Calculated properties

We ran transition-state theory on ωB97M-V//r2SCAN+rVV10 on the reaction [C2H2N3]* + HfCl4 → Cl* + [C2H2N3]HfCl3 at a full inhibitor layer of 1,2,4-triazole (bound by triazole + OH* → C2H2N3* + H2O; 3.4 per nm²), less one molecule per cell, on amorphous SiO2 with 4.1 OH per nm² (1.45 nm² cell, gas at 10 Pa) (remark: not checked against measurements; one patch of a glass that a learned potential made; the slab has a lower form; with estimated vibrations) and found that its log k (base 10, k in s⁻¹) for the surface reaction from the adsorbed state at 250 °C is -3.1.